We ran r²SCAN+rVV10//rev-vdW-DF2 on W(C6H6)2_ads on tungsten (110) (remark: the same calculation in rev-vdW-DF2 missed its lab check) and found that its adsorption energy E_ads (negative = bound) is -2.23 eV and its E_form (ref. W(s), CH4(g), H2(g)) is 14.91 eV.

When wurtzite AlN with O on 6.25% of the anion sites and compensating vacancies on 2.08% of the cation sites ((0001) film at -1% biaxial strain, Al47N45O3 cell) is calculated with LDA (remark: the same calculation in r2SCAN+rVV10 missed its lab check), the ion-clamped dielectric constant perpendicular to c is 4.32 and the εzz^∞ (z ∥ c) is 4.54.

We ran r²SCAN-D4/SMD//B3LYP-D4 on the aqueous-phase scission of the Si-O linkage by H2PO4⁻ in the Si(CH3)3-OSiH3 cluster representing an organosilicate low-κ dielectric (direct reaction in 1 M etchant without forming an adduct, 3 extra explicit solvent waters) (remark: this method missed its lab check) and found that its ΔG‡ at 25 °C (maximum rise in G from the reactants or any prior minimum) is 114.4 kJ/mol and its log₁₀(k_TST/s⁻¹) per bond (25 °C, [etchant] = 1 M) is -7.2.

When Ir on Si's site in diamond cubic Si (Fd-3m) (charge 0, spin 1/2, about C3v symmetry, nucleus: Si with 1 Ir at 2.31 Å and 3 Si at 2.35 to 2.39 Å, 2.31 Å from the atom with the most spin, mean of 3 alike) is calculated with HSE (remark: rough, as it's sensitive to the k-mesh; the isotropic part lacks core polarization), the Fermi-contact hyperfine coupling a for silicon-29 is 0.07 MHz and the b(²⁹Si) (A∥ = a + 2b) is -2.88 MHz.

We ran r²SCAN ΔSCF on r²SCAN+rVV10 geometries on a surface Ru atom (bonded to 6 Al and 4 Ru, and to 2 C of the adsorbate; 0.2 Å above the adsorbate-free surface's top heavy atom) beside intact adsorbed W(CO)6 on bare RuAl(110) (coverage 1.00 per nm²) (remark: its lab check passed, but had no case like this; its calibration, in a metal, may not carry over; at best metastable, as a reacted form is lower) and found that its Ru 3d5/2 binding energy (referenced to the Fermi level, calibrated to one measured line) is 279.25 eV.

We ran rev-vdW-DF2 on r²SCAN+rVV10 geometries on the reaction Si-Si + H2O → Si-OH + H-Si of one molecule with one Si-Si bond in Si40C44H60 model of a-SiC:H at 42 at% H (3 typical bonds, averaged) (remark: barely checked against measurements; the glass is a bond-switching model; probably about 0.2 eV too low, to judge by coupled cluster on molecules; many such bonds gave no path) and found that its reaction barrier measured from the free molecule and the empty glass is 2.52 eV and its energy barrier relative to the most stable pre-reaction complex at the bond is 2.70 eV.

We ran r²SCAN on r²SCAN+rVV10 geometries on reacted BCl3 (split into BCl2 (on Co and Si) and Cl (on Co and Si)) on uncovered (111) face of CoSi2 with a terminal silicon–cobalt–silicon trilayer (adsorbed at a surface density of 0.91 × 10¹⁴ per cm²) (remark: other products may be lower) and found that its Φ_(surface+adsorbate) is 5.11 eV.

We ran r²SCAN on Ge on Ga's site in wurtzite GaN (P63mc) (in its lowest form at each charge) (remark: not checked against measurements) and found that its relaxation volume for q = +1, EF at the VBM is -0.5 Å^3, its relaxation volume in charge state +1 with the Fermi level at the conduction band minimum is 5.2 Å^3, its sensitivity of the defect formation energy to biaxial tensile strain in the (001) plane, charge state +1, electron chemical potential at the VBM is -20 meV/% and its strain derivative of the defect formation energy under uniaxial tension along [100], charge state +1, Fermi level at the VBM is -7 meV/%.